Computed values

methylated amorphous SiO2 (a model of SiOCH), with 2.8 Si-CH3 and 1.4 OH per nm², benzaldehyde adsorbed, 1.45 nm² cell; transition-state theory on rev-vdW-DF2//r²SCAN+rVV10 (remark: not checked against measurements; a lower, reacted state exists; one patch of a glass that a learned potential made; the slab may have a lower form); Arrhenius activation energy of molecular desorption (250 °C): 0.67 eV; log10 of the rate constant of molecular desorption in s⁻¹ (150 °C): 9.6; log10 of the rate constant of molecular desorption in s⁻¹ (250 °C): 11.2; log10 of the rate constant of molecular desorption in s⁻¹ (350 °C): 12.2; log10 of the rate constant of molecular desorption in s⁻¹ (450 °C): 12.9